Simulation summary

Crystal; System; Theory; Distance from Be to P (the 4 nearest P) [Å]; Stretching force constant between Be and P (the 4 nearest P) [eV/Å²]
zinc-blende AlP; Be_Al, charge state -1; DFT (PBEsol); 2.21; 3.8